DFT results

Q: What does PBE0-D3(BJ) give for gaseous Mg(NCO)2?
A: The Mg-L bond length (L bound through N) is 1.861 Å, the intrinsic atomic orbital charge on the central Mg is 1.69 e and the central-atom Mg charge from Bader charge analysis is 1.76 e.

Q: What does ωB97X-D3(BJ) give for gaseous Mg(NH2)⁻ (singlet, anion of: amidomagnesium)?
A: The interatomic distance d(Mg-N) is 1.983 Å.

Task: estimate the ωB97X-D3(BJ) result for gaseous Mg(NMe2)⁻ (singlet, anion of: (dimethylamido)magnesium).
Answer: interatomic distance d(Mg-N) 2.011 Å